YLa3O6 (Ia-3), temperature: 300, grain: 20, mass of: Y, mass: 45.0 by Boltzmann equation in r2SCAN, with Y's mass set to 45 => mean lattice thermal conductivity in grains of 20 nm at 300 K by the Boltzmann equation in r2SCAN, with one element's mass changed 2.02 W/(m K)